{"formula": "HfCo4As2", "sg": "P42/mnm", "xc": "r2SCAN", "maximum local spin magnetic moment μ_spin within a sphere [Bohr magnetons]": 1.55, "energy of the most stable non-altermagnetic spin configuration with respect to the most stable altermagnetic one [meV per magnetic atom]": -32}
{"formula": "K3Cu2NiF9", "sg": "C2", "xc": "r²SCAN+U", "maximum local spin magnetic moment μ_spin within a sphere [Bohr magnetons]": 1.72}
{"formula": "Fe1 Pt5 Rh6", "sg": "Immm", "xc": "r2SCAN", "maximum local spin magnetic moment μ_spin within a sphere [Bohr magnetons]": 3.44}
{"formula": "Mn1 Ti2", "sg": "Cmcm", "xc": "r2SCAN", "maximum local spin magnetic moment μ_spin within a sphere [Bohr magnetons]": 0.74}